Calculated properties

the gas-phase dissociation NiI(NH2) → NiI + NH2 | B2GP-PLYP-D3(BJ)//ωB97X-D3(BJ) (remark: not checked against measurements) | dissociation energy at 0 K 2.33 eV
amorphous indium gallium oxide with an atomic In:Ga ratio of 1:1, O atom (bonded to 3 Ga; 3.81 Å from the defect) at interstitial H (charge +1; as a hydroxyl; nearest metals In at 2.7 Å, Ga at 2.7 Å, In at 2.7 Å, Ga at 2.8 Å and In at 2.9 Å) | r2SCAN meta-GGA (remark: such values missed their lab check; a learned potential made the glass; includes a lasting rearrangement of the glass) | NQCC C_Q for ¹⁷O 6.32 MHz | asymmetry parameter of the nuclear quadrupole interaction 0.29
Al–Pb pair (neutral atoms, isolated), lowest-energy electronic solution found, head-on encounter, energy as E$_{CM}$ | scalar-relativistic CCSD(T) (remark: not checked against measurements) | distance of closest approach at 300 eV 0.828 Å
dissociative electron ionisation of an isolated SiOI molecule giving neutral SiI, O⁺ and 2 outgoing electrons | r2SCAN-D4//ωB97X-D3(BJ) (remark: not checked against measurements) | reaction threshold energy from thermochemistry at 0 K 19.52 eV